Computed values

CsY(CO3)2 (space group R-3m)
functional: HSE06, of the electrons alone, at long wavelengths
birefringence: 0.172
refractive index: 1.576